Simulation summary

* P at a (11-21)[1-100] STGB in hcp Ru, substituting for Ru, 4.77 solute atoms per nm²: DFT-r2SCAN (remark: the solute changed the boundary's structure) shortest P-Ru distance 2.34 Å, Bader charge of the P solute -0.21 e, expansion normal to the boundary, relative to the clean one -0.10 Å